Simulation summary

Compound  Case  Method  Remark  Result
(0001) face of beta-Si₃N₄ bearing 6.0 NH₂ and 6.0 NH species per square nanometre  O atom (in a molecule with no bond to the surface; bonded to C; accepting an H bond from N) of intact adsorbed HCOOH, adsorbate coverage of 0.67 per nm²  r2SCAN+rVV10  -  d_O-C 1.22 angstrom; H···A hydrogen-bond length (accepted from N) 2.14 angstrom; z − z(top heavy atom of the adsorbate-free surface) 2.2 angstrom
H interstitial in amorphous In-Ga-O (In:Ga = 2:1)  180-atom supercell, sample 5  HSE06 (relaxed in HSE06) + transition-state theory with r2SCAN prefactors  a learned potential made the glass; the activation energy is too high, to judge by measurements  activation energy Ea for diffusion of the defect with charge +1 between 100 and 400 °C 1.19 eV; Arrhenius pre-exponential of the diffusivity as log10(D0 in cm²/s), q = +1, T = 100–400 °C -1.5
amorphous SiO₂ with a surface OH concentration of 4.1 × 10¹⁴ cm⁻²  etch step (*O)SiF3 + H2O(g) → *OH + SiF3(OH)(g) (H2O breaking the last Si-O back bond; once the site has reacted with 1 HF), reactant-state bonds at one Si centre: r(Si–F) = 1.56/1.57/1.57 Å, r(Si–O) = 1.59 Å, cell area = 1.45 nm²  r2SCAN+rVV10  this method missed its lab check on barriers; a higher saddle may lie on the way; one patch of a glass that a learned potential made; one site of one small amorphous model; the surface is metastable, as it has a lower form  forward activation barrier starting from the adsorbed reactant 1.19 eV; energy of the TS referenced to the separated reactants 0.38 eV; Ea,rev (from the adsorbed products) 1.01 eV
RuO(tmm) adsorbed on Ru(10-15)  tmm: trimethylenemethane  RPBE//rev-vdW-DF2  the same calculation in rev-vdW-DF2 missed its lab check  formation energy (reference phases: Ru(s), CH₄(g), H₂O(g), H₂(g)) 3.51 eV
bare Ir(111)  O atom (in Cl3OW; bonded to W, and to Ir of the surface) of reacted WOCl4 (split into Cl3OW (on Ir) and Cl (on Ir)), coverage 0.98 per nm²  r2SCAN on r2SCAN+rVV10 geometries  other products may be lower  initial-state Bader charge of O (no core hole) -0.85 e; Q_Bader of O (final state, incl. core-hole charge) -0.63 e; increase in the adsorbate's Bader electron population with the core hole (an overestimate of the charge transfer) 0.88
H₂* → 2 H* on CO-precovered Mo(110) (12.5 CO/nm²)  supercell area of 1.12 nm²  RPBE//rev-vdW-DF2  -  Ea from the adsorbed reactant 1.20 eV; activation energy of the reverse reaction from the separately adsorbed products 1.16 eV; energy of the activated complex relative to the reactant in the gas phase 1.21 eV
molecular O₂ interstitial defect in low-density a-InGaZnO₄ (5.53 g/cc)  void-adjacent site where it sits as triplet O₂ in charge state 0, neither O bonded to a metal  HSE06 (relaxed in HSE06)  a learned potential made the glass; not checked against measurements, and a related check on crystals missed; one site in one model; the glass itself moved as HSE06 relaxed it  (0/2−) thermodynamic transition level below the conduction band edge 0.03 eV; (0/−) thermodynamic transition level below the conduction band edge 0.21 eV; (−/2−) thermodynamic transition level below the conduction band edge -0.16 eV
tungsten-doped R3m InGaZnO₄ with a dopant concentration of 1.4×10²¹ cm⁻³ (11.1% of the gallium sites)  host crystal with unmixed Ga and Zn layers at its undoped r2SCAN lattice constants, regularly spaced neutral dopants on sites with mirror symmetry only, without spin-orbit effects  TASK on r2SCAN geometries  the same calculation in HSE06 missed its lab check; another form is close in energy, and other methods may prefer it  calculated band gap change of the undoped host at the same electron concentration in a jellium background -0.034 eV; increase in the absorption threshold energy on adding the same number of electrons to the undoped host in jellium 1.244 eV; m*e,opt of the undoped host at matched carrier density with jellium compensation 0.473 m0; Drude plasma frequency of the pristine host with the same electron concentration and a uniform compensating background 1.99 eV
the gas-phase dissociative ionization e⁻ + InMeBr → InMe⁺ + Br + 2 e⁻  -  B2GP-PLYP-D3(BJ)//ωB97X-D3(BJ)  not checked against measurements  thermodynamic energy threshold E_thr at 0 K 9.57 eV
hexagonal VB₂  -  TASK  not checked against measurements  ballistic conductance per unit area across the (0001) plane 1.16 ×10¹⁵ S/m²; ballistic conductance per unit area across the (101̄0) plane 0.958 ×10¹⁵ S/m²; ballistic conductance per unit area across the (112̄0) plane 0.960 ×10¹⁵ S/m²; ballistic conductance per unit area across the (101̄1) plane 1.02 ×10¹⁵ S/m²; average Sharvin conductance per unit area over all plane orientations 1.02 ×10¹⁵ S/m²
wurtzite AlN doped with 33.3% Lu on the cation sites  (0001) growth plane, +2% biaxial strain, disorder represented by a single quasi-random Al₃₂Lu₁₆N₄₈ supercell  PBEsol  not checked against measurements  a-axis lattice constant 3.383 angstrom; lattice parameter c 4.973 angstrom
gas-phase reaction HfCpCl3 + Si(OCH3)(OSiH3)3 → Hf(OSi(OSiH3)3)CpCl2 + CH3Cl  second reactant: a molecular model of a methoxy group; surface modeled: silica  r2SCAN-D4//ωB97X-D3(BJ)  not checked against measurements  enthalpy change from reactants to products at 298 K -28.8 kJ mol⁻¹
ligand exchange between [SiO₂(OH)₂]²⁻ and C₆H₆O in water (yielding [SiO₂(C₆H₅O)(OH)]²⁻ + H₂O)  ligand, in any protonation state: phenolate  LC-ωPBE-D3(BJ)/SMD//B3LYP-D4 with no outer waters  not checked against measurements, and ωB97M-V/SMD's mean absolute error on binding constants is 8.1 log units  logarithmic equilibrium constant log K at 25 °C -1.2
aqueous-phase reaction In(OH)₃(H₂O)₃ → In(OH)₄⁻ + 2 H₂O + H⁺  -  PBE0-D3(BJ)/SMD//B3LYP-D4 with no outer waters and a literature proton hydration energy  the same calculation in ωB97M-V/SMD missed its lab check; the method's mean absolute error on like measurements is 4.1 log units  acid dissociation constant (pKa) at 25 °C 7.0
Σ29 (423)[11-2] symmetric tilt grain boundary in fluorite NiSi2  -  PBEsol  not checked against measurements  grain boundary formation energy 1.023 J/m²
bare Cu(111)  Si atom (in Cl2HSi; bonded to H and 2 Cl, and to 3 Cu of the surface) of reacted SiHCl3 (split into Cl2HSi (on Cu) and Cl (on Cu)), coverage 1.14 per nm²  r2SCAN on r2SCAN+rVV10 geometries  other products may be lower  initial-state Bader charge of Si (no core hole) 1.91 e; Q_Bader of Si (final state, incl. core-hole charge) 1.06 e; increase in the adsorbate's Bader electron population with the core hole (an overestimate of the charge transfer) 1.03
gaseous tris(dimethylamido)aluminium (Al(NMe2)3)  N atom (bonded to 2 C and Al; one of 3 alike), isolated molecular species  RPBE ΔSCF on r2SCAN+rVV10 geometries  its lab check passed, but lacked some of these elements  N 1s photoelectron peak position on a vacuum-referenced binding-energy scale calibrated with one experimental line 403.37 eV; N 1s chemical shift referenced to the nitrogen atom bonded to 3 H in the free NH₃ molecule -2.15 eV
gaseous Te(NCO)2  name: bis(isocyanato)tellurium  ωB97X-D3(BJ)  -  tellurium–nitrogen distance (centre to ligand) 2.006 angstrom; N-Te-N bond angle 97 °
Si–F bond cleavage in Si(OH)F₂-F by OH⁻ in aqueous solution  3 additional explicit water molecules, 1 M etchant, associative mechanism  DLPNO-CCSD(T)/CBS//B3LYP-D4 plus ωB97M-V/SMD solvation  this method missed its lab check  activation free energy at 25 °C (largest rise from the reactants or any earlier minimum) 59.3 kJ mol⁻¹; log10 of the pseudo-first-order Eyring rate constant per bond in s⁻¹ at 25 °C and 1 mol/L etchant 2.4
gaseous SiF2(NHMe)  name: difluoro(methylamido)silicon  binary-encounter-Bethe (BEB) theory on Hartree-Fock orbitals with an ωB97M-V threshold  not checked against measurements  electron-impact ionisation rate coefficient for Maxwellian electrons at kT = 2 eV 2.1e-16 m³/s; electron-impact ionisation rate coefficient for Maxwellian electrons at kT = 3 eV 1.5e-15 m³/s; electron-impact ionisation rate coefficient for Maxwellian electrons at kT = 5 eV 9.1e-15 m³/s; electron-impact ionisation rate coefficient for Maxwellian electrons at kT = 10 eV 5.1e-14 m³/s
LiNbO3-type LiTaO₃  La substitutional on Li  DD-RSH-CAM  less sure for a partly filled d or f shell  (2+/+) thermodynamic transition level above the valence band edge 5.88 eV; (2+/+) thermodynamic transition level below the conduction band edge 0.74 eV
a-Al₂O₃ with an OH site density of 7.2 sites/nm²  reaction O-H* + PH3 → O-PH2* + H2, 1.11 nm² surface unit cell, gas-phase pressure of 10 Pa  transition-state theory on ωB97M-V//r2SCAN+rVV10  not checked against measurements; one patch of a glass that a learned potential made; other bonds change too; the slab has a lower form  log10 k in s⁻¹ for the product desorption step at 250 °C 12.7
wurtzite ZnO  pair made of a H interstitial and an Ag substitutional on Zn, charge 0, Cs symmetry, local vibrational mode: the 2nd highest of 4, a bend or wag of H across its bond to O  HSE06 at r2SCAN's lattice  -  harmonic wavenumber ν̃ 737 1/cm
amorphous In-Zn oxide (In:Zn = 1:1)  O atom (neighbours Zn at 1.98 Å (which has 5 O), Zn at 2.05 Å (4 O), In at 2.08 Å (6 O), In at 2.11 Å (5 O)), defect-free, quenched sample 2, 1 eV broadening, energy scale calibrated to ZnO's measured peak  LAK with a full core hole on r2SCAN geometries  not checked against measurements; a learned potential made the glass  O K-edge XANES peak height (absolute cross section, peak 1 of 3) 0.71 Mb; O K-edge XAS peak cross-section (peak 2 of 3) 0.71 Mb; O K-edge XANES intensity at the top of peak 3 of 3 (as a cross section) 1.07 Mb
restructured clean m-HfO₂(001) after adsorption of 0.9 HF molecules per nm²  1.05 nm² supercell  r2SCAN+rVV10  -  initial mean Bader charge of surface O later bonded to 1 added H -1.29 e; q_O from Bader analysis, averaged over surface O with 1 bonded added H, after modification -1.33 e; initial mean bond distance to back-bonded Hf neighbors, intact bonds, for surface O that takes up 1 added H 1.980 angstrom; dbb(O–Hf), mean over intact back bonds, after modification, surface O bonded to 1 added H 2.126 angstrom
diamond (C)  substitutional Co, most stable geometry for each charge state  HSE06  -  elastic dipole P at charge +1, Fermi level at the valence band maximum, with Pij = P δij (positive for expansion of the host) 21.0 eV
dissociation of HfCl(NH₂) into Hf(NH₂) and Cl in the gas phase  -  r2SCAN-D4//ωB97X-D3(BJ)  not checked against measurements; the spin-orbit correction may lower a closed shell slightly too much  0 K bond dissociation energy 5.31 eV
aqueous cleavage of the Si-O bond of C8H24O4Si4 (SMILES C[Si]1(C)O[Si](C)(C)O[Si:1](C)(C)[O:2][Si](C)(C)O1, between its mapped atoms) by OH⁻  3 additional explicit water molecules, 1 M etchant, associative mechanism  PBE0-D3(BJ)/SMD//B3LYP-D4  this method missed its lab check  activation free energy at 25 °C (largest rise from the reactants or any earlier minimum) 94.8 kJ mol⁻¹; log10 of the pseudo-first-order Eyring rate constant per bond in s⁻¹ at 25 °C and 1 mol/L etchant -3.8
Ta(NMe2)5 adsorbed on bare W(110)  intact molecule, surface coverage 0.88 nm^-2  r2SCAN+rVV10  partly dissociated, with a bond stretched by over 18%; at best metastable, as a reacted form is lower in r2SCAN+rVV10  sum of the net atomic Bader charges over the adsorbate -0.89 e; ΔΦ -1.89 eV
gaseous BF3(NCMe)  name: (acetonitrile)trifluoroboron  ωB97X-D3(BJ)  -  net atomic charge of boron in the Hirshfeld scheme 0.29 e; net charge on each F atom from Hirshfeld population analysis -0.20 e; Hirshfeld charge on the acetonitrile ligand 0.31 e
Si-I  pair made of substitutional In and substitutional Al, charge -1, spin 1/2, about C3v symmetry, nucleus: Si with 4 Si at 2.35 to 2.36 Å, 3.68 Å from the atom with the most spin, mean of 3 alike  HSE06  the isotropic part lacks core polarization  Fermi-contact hyperfine coupling a for silicon-29 -20.2 MHz; anisotropic ²⁹Si hyperfine constant b (A∥ = a + 2b) -3.46 MHz
neutral Ca atom interacting with a neutral Xe atom in vacuum  lowest electronic state found, interaction energy divided by the bare nuclear Coulomb repulsion  scalar-relativistic r2SCAN  not checked against measurements  Coulomb screening factor for atoms 0.6 Å apart 0.0407; Coulomb screening factor for atoms 0.7 Å apart 0.0286; Coulomb screening factor for atoms 0.8 Å apart 0.0211; Coulomb screening factor for atoms 0.9 Å apart 0.0162; Coulomb screening factor for atoms 1 Å apart 0.0126; Coulomb screening factor for atoms 1.1 Å apart 0.00965